DFT results

ZB indium phosphide, under biaxial strain of +3% in the (001) plane
functional: GFN1-xTB (tight binding)
lowest Γ-point phonon frequency excluding acoustic modes (imaginary reported as negative): 316.5 1/cm

Bi$_{2}$YO$_{4}$Cl (P4/mmm), +2.25% strain applied along the [001] axis
functional: PBE
lowest Γ-point phonon frequency excluding acoustic modes (imaginary reported as negative): 52.19 1/cm
mean electronic dielectric constant ε$_{∞}$: 5.382
n$_{avg}$ (long-wavelength limit, mean over directions): 2.320

rutile-type zirconia, in the SnO$_{2}$ lattice
functional: CHGNet 0.3.0 (machine-learned potential)
lowest Γ-point phonon frequency excluding acoustic modes (imaginary reported as negative): 92.02 1/cm

HfSeO, freestanding sheet, +0.5% in-plane biaxial strain
functional: r²SCAN
lowest Γ-point phonon frequency excluding acoustic modes (imaginary reported as negative): 129.9 1/cm

BaTiO3 (Amm2)
functional: PBEsol
lowest Γ-point phonon frequency excluding acoustic modes (imaginary reported as negative): -75.51 1/cm
mean electronic dielectric constant ε$_{∞}$: 6.028
n$_{avg}$ (long-wavelength limit, mean over directions): 2.455
measured: refractive index 2.395 (orthorhombic, at 589 nm, least principal value); BaTiO3 (P4mm): electronic permittivity 5.76 (square of refractive index)

CuScOTe (Pmm2), under biaxial strain of +1% in the (001) plane
functional: SevenNet-l3i5 (machine-learned potential)
lowest Γ-point phonon frequency excluding acoustic modes (imaginary reported as negative): 53.84 1/cm

SiGe (Imm2), -1.5% biaxial strain in the (100) plane
functional: PBEsol
lowest Γ-point phonon frequency excluding acoustic modes (imaginary reported as negative): 93.44 1/cm

Al$_{2}$Ga$_{2}$Se$_{3}$S (P3m1), at 1.5 GPa
functional: PBE+D3(BJ)
lowest Γ-point phonon frequency excluding acoustic modes (imaginary reported as negative): 18.63 1/cm

MoSSe (P-6m2)
functional: PBE+D3(BJ)
lowest Γ-point phonon frequency excluding acoustic modes (imaginary reported as negative): 34.04 1/cm

Zr$_{5}$HfN$_{6}$ (C2/m)
functional: PET-OMAD-S (machine-learned potential)
lowest Γ-point phonon frequency excluding acoustic modes (imaginary reported as negative): 124.7 1/cm

cubic rubidium selenide
functional: PBE
lowest Γ-point phonon frequency excluding acoustic modes (imaginary reported as negative): 75.19 1/cm

strontium cyanamide (R-3m)
functional: PET-OMat-S (machine-learned potential)
lowest Γ-point phonon frequency excluding acoustic modes (imaginary reported as negative): -672.9 1/cm

nickeline (NiAs) (P63/mmc)
functional: PBE
lowest Γ-point phonon frequency excluding acoustic modes (imaginary reported as negative): 109.2 1/cm

CdZn2SeTe2 (Cm), on the lattice of CdZn2STe2
functional: PBEsol
lowest Γ-point phonon frequency excluding acoustic modes (imaginary reported as negative): 37.22 1/cm

NbTaCN (P3m1)
functional: PET-OMat-S (machine-learned potential)
lowest Γ-point phonon frequency excluding acoustic modes (imaginary reported as negative): 155.9 1/cm

indium phosphate (P3$_{1}$21)
functional: PBEsol
lowest Γ-point phonon frequency excluding acoustic modes (imaginary reported as negative): 27.18 1/cm
mean electronic dielectric constant ε$_{∞}$: 2.977
n$_{avg}$ (long-wavelength limit, mean over directions): 1.725
n$_{e}$ − n$_{o}$: 0.023
measured: InPO4 (orthorhombic, Cmcm): refractive index 1.618 (middle principal value)

TaS2, sheet, +3% biaxial strain in its plane
functional: PET-OMat-S (machine-learned potential)
lowest Γ-point phonon frequency excluding acoustic modes (imaginary reported as negative): 186.5 1/cm

AuPdCoFe$_{3}$ (Amm2)
functional: EAM (force field)
lowest Γ-point phonon frequency excluding acoustic modes (imaginary reported as negative): 104.5 1/cm

Sn3Ge (P-4m2)
functional: PET-OMAD-S (machine-learned potential)
lowest Γ-point phonon frequency excluding acoustic modes (imaginary reported as negative): 39.40 1/cm

AlB$_{3}$N$_{4}$ (Imm2)
functional: PET-MAD-S 1.6+D3(BJ) (machine-learned potential)
lowest Γ-point phonon frequency excluding acoustic modes (imaginary reported as negative): -203.1 1/cm

ReWO$_{6}$, freestanding sheet, +4.8% in-plane biaxial strain
functional: PBE
lowest Γ-point phonon frequency excluding acoustic modes (imaginary reported as negative): -241.8 1/cm

1T-tantalum diselenide
functional: PBE+D3(BJ)
lowest Γ-point phonon frequency excluding acoustic modes (imaginary reported as negative): 156.1 1/cm

Ni$_{6}$SbSe$_{2}$ (I4mm)
functional: MACE-MPA-0 (machine-learned potential)
lowest Γ-point phonon frequency excluding acoustic modes (imaginary reported as negative): 52.14 1/cm

B13C2 (R-3m)
functional: PBE
lowest Γ-point phonon frequency excluding acoustic modes (imaginary reported as negative): 361.3 1/cm

ordered Sn$_{0.25}$Si$_{0.75}$ (Fmm2), +2% strain applied along the [001] axis
functional: PET-MAD-S 1.6 (machine-learned potential)
lowest Γ-point phonon frequency excluding acoustic modes (imaginary reported as negative): 113.3 1/cm

AlGaNP (P3m1), (0001) biaxial strain, ε$_{∥}$ = +2%, ε$_{⊥}$ = 0
functional: PET-OMAD-S+D3(BJ) (machine-learned potential)
lowest Γ-point phonon frequency excluding acoustic modes (imaginary reported as negative): 116.2 1/cm

ordered In$_{0.5}$Al$_{0.5}$Sb (P-4m2)
functional: r²SCAN
lowest Γ-point phonon frequency excluding acoustic modes (imaginary reported as negative): 53.54 1/cm

zinc-blende CdTe (F-43m), -2.4% biaxial strain in the (001) plane
functional: bond-order (force field)
lowest Γ-point phonon frequency excluding acoustic modes (imaginary reported as negative): 188.3 1/cm

Ga7BAs8 (Pm)
functional: PET-OMAD-S (machine-learned potential)
lowest Γ-point phonon frequency excluding acoustic modes (imaginary reported as negative): 56.27 1/cm

copper aluminum ditelluride (R-3m)
functional: PBE
lowest Γ-point phonon frequency excluding acoustic modes (imaginary reported as negative): 46.76 1/cm

ordered Cd$_{0.5}$Zn$_{0.5}$Te (R3m)
functional: PBEsol+D3
lowest Γ-point phonon frequency excluding acoustic modes (imaginary reported as negative): 34.89 1/cm

macedonite (lead titanate)
functional: PBEsol
lowest Γ-point phonon frequency excluding acoustic modes (imaginary reported as negative): 89.34 1/cm
mean electronic dielectric constant ε$_{∞}$: 7.188
measured: electronic permittivity 7 (300 K)